Simulation summary

Compound, Theory, Remark, Shortest Al–Mo bond length between adsorbate and surface [Å], Shortest C–Mo bond length between adsorbate and surface [Å], Shortest N–Mo bond length between adsorbate and surface [Å], Maximum Al–C bond distance in the adsorbate [Å], Intramolecular Al–N bond length of the adsorbed species [Å], Maximum C–N bond distance in the adsorbate [Å]
Al(N(CH3)2)(CH3)2 adsorbed on Mo(321), rev-vdW-DF2, "some starts fell apart, so it may be short-lived", 2.78, 2.30, 2.15, 2.20, 2.05, 1.48